Q: What does MN15-L give for Y4S2TeSeH4 [C2/m, monoclinic]?
A: The m_e* is 0.29 m₀.

Q: What does DFT-r2SCAN give for Li2Ge2AsP [Pm, monoclinic] (remark: doubtful: the cell and its end members may not have kept one structure)?
A: The mixing enthalpy with respect to R3m LiGeP and R3m LiGeAs is 4.151 meV/atom.